Simulation summary

Q: What does rVV10 give for Ge_Sn (site 1 of 2) in Sn2ReMoS8 (space group P1, triclinic) (site fraction 1/6)?
A: The density of states within about 0.4 eV of the Fermi level is 0.370 states/eV per atom.

Task: estimate the LDA result for the (11-20) surface plane of InSc4GeC2 (space group P-6m2, hexagonal) (8.2 Å thick film) (remark: doubtful).
Answer: density of states within about 0.2 eV of the Fermi level 0.455 states/eV per atom

Task: estimate the PET-OMat-S (machine-learned potential) result for CuPd2CaSrGe3 (space group P1, triclinic).
Answer: energy of formation -0.60 eV per atom

Task: estimate the BEEF-vdW result for the (110) surface plane of GaCoRhNb (space group F-43m, cubic) (10.7 Å thick film).
Answer: net moment 0.16 μB per atom

Q: What does HSE06 give for ZnPt6W (space group P4/mmm, tetragonal)?
A: The density of states within about 0.4 eV of the Fermi level is 0.373 states/eV per atom.

Task: estimate the r²SCAN result for the (11-20) surface plane of ordered Ga0.8Al0.2P (space group R3m, rhombohedral) (3.8 Å thick film).
Answer: ionization potential 5.93 eV

Q: What does PBEsol give for Ga4CoRh3 (space group P4/mmm, tetragonal)?
A: The elastic constant C13 is 156.9 GPa, the elastic constant C33 is 309.6 GPa, the elastic constant C44 is 90.29 GPa, the largest spin moment on one atom is 0.432 μB, the Poisson's ratio (Hill average) is 0.326 and the longitudinal speed of sound in a polycrystal is 5.509 km/s.

Q: What does HISS give for TaRh2 (space group I41/amd)?
A: The calculated band gap is 0.00 eV.

Task: estimate the r²SCAN result for Vac_Rh^× in Pt2RhMg3 (space group P-3m1, trigonal) (supercell of 48 atoms).
Answer: density of states within about 0.4 eV of the Fermi level 0.240 states/eV per atom

Q: What does HSE12s give for the (100) surface plane of Zn2Cd3Se2Te3 (space group Imm2, orthorhombic) (4.3 Å thick film)?
A: The ionization potential is 5.79 eV.

Q: What does PBEsol+DMFT give for Ni4AuZr (space group F-43m, cubic)?
A: The largest lasting moment of a d shell in the paramagnet is 0.111 μB, the largest instantaneous moment of a d shell is 1.014 μB and the mass enhancement of the quasiparticles is 1.573.

Task: estimate the r²SCAN result for ordered Hf0.5Ti0.5Zn (space group Fm-3m, cubic).
Answer: lattice constant a 6.409 Å

Task: estimate the MS-B86bl result for the (010) surface plane of InPd2 (space group Pnma, orthorhombic) (4.2 Å thick film) (remark: doubtful: the cells may differ in a second way, such as a distortion that only some of them made, so their differences needn't come from the stated change).
Answer: density of states within about 0.2 eV of the Fermi level 0.486 states/eV per atom

Q: What does optB88-vdW give for Vac_Ca^× (8-fold site) in PtCa2Ge2 (space group C2/m, monoclinic) (30-atom simulation cell, with respect to the elemental phases) (remark: doubtful: it includes the strain energy of another functional's geometry)?
A: The defect formation energy is 2.87 eV.

Q: What does PBEsol give for Zn substituting for Fe (site 6 of 7) in MnFe7Pt3Ni3 (space group P4mm) (7.14% Zn)?
A: The lattice constant a is 2.635 Å, the lattice constant c is 24.68 Å, the mean distance from the doped site to its 12 nearest neighbours is 2.662 Å and the change in volume per atom is 0.649 %.

Q: What does PBEsol give for the (100) surface of IrPt3 (space group P4/nmm) (6.9 Å film)?
A: The work function is 5.15 eV.